structurally distorted (100)-oriented cubic TaN with a bare surface, surface Ta atom (bonded to 5 N, and to O of the adsorbate; 0.6 Å below the adsorbate-free surface's top heavy atom) beside intact adsorbed H2O2, adsorption density 0.65 nm⁻² by RPBE ΔSCF on r2SCAN+rVV10 geometries (remark: its lab check passed, but had no case like this; the thin slab distorts; the surface is metastable, as it has a lower form; the slab is probably too thin, so it may be 0.4 eV off; at best metastable, as a reacted form is lower) => Ta 4f7/2 BE shift from the substrate signal -0.17 eV